Relaxed structures from a DFT study of one Se atom on free-standing graphene with a four-atom hole (one C and its three neighbours)

They can include metastable forms, forms that only their symmetry keeps from distorting, and reference structures, such as a clean host or a free molecule. Many lattices were held, and may come from another functional. Learned potentials proposed many of the starting structures, and made any amorphous part.

A sheet (68 C and 1 Se atoms), relaxed in r2SCAN+rVV10:
69
Lattice="14.7365 0 0 -7.3683 12.7622 0 0 0 14" pbc="T T F"
C 9.829 5.676 6.342
C 6.058 2.099 6.441
C 8.594 2.129 6.427
C 11.127 2.16 6.44
C 6.088 3.516 6.42
C 8.584 3.546 6.377
C -1.192 3.579 6.436
C 11.07 3.566 6.372
C 4.847 4.198 6.443
C 7.339 4.239 6.384
C -2.44 4.269 6.391
C -0.002 4.323 6.441
C 9.822 4.258 6.352
C -2.44 5.689 6.379
C 0.016 5.713 6.441
C 7.362 5.664 6.378
C -3.674 6.388 6.356
C -1.214 6.407 6.417
C 6.141 6.382 6.43
C 8.598 6.381 6.353
C -3.662 7.807 6.379
C -1.197 7.816 6.441
C 8.624 7.807 6.373
C -4.891 8.518 6.391
C -2.425 8.507 6.416
C 7.435 8.562 6.442
C -4.862 9.943 6.436
C -2.41 9.919 6.439
C -3.623 10.598 6.439
C 7.352 0.006 6.487
C 2.041 1.176 6.494
C 4.775 1.376 6.463
C 7.333 1.42 6.451
C 9.868 1.444 6.474
C 3.467 2.001 6.472
C 0.84 2.091 6.494
C -0.982 2.193 6.501
C 3.578 3.448 6.465
C 1.138 3.504 6.474
C 2.387 4.202 6.474
C 2.443 5.647 6.485
C 4.896 5.643 6.454
C 1.25 6.405 6.482
C 3.681 6.365 6.491
C 1.268 7.825 6.521
C 3.714 7.8 6.542
C 6.185 7.827 6.478
C 0.038 8.529 6.499
C 0.043 9.947 6.518
C -1.195 10.642 6.479
C -5.954 10.828 6.503
C -3.765 11.995 6.471
C -1.256 12.054 6.481
C 1.243 12.08 6.538
C -5.142 12.435 6.495
C -2.538 12.728 6.471
C 9.852 0.031 6.56
C 12.43 1.487 6.572
C 2.501 8.532 6.58
C 4.953 8.519 6.566
C 2.517 9.961 6.648
C 7.504 10.029 6.573
C 1.271 10.662 6.578
C 4.984 9.938 6.747
C 3.727 12.111 6.744
C 3.748 10.672 6.771
C 12.276 0.129 6.881
C 6.252 10.572 6.882
Se 6.448 12.234 7.658
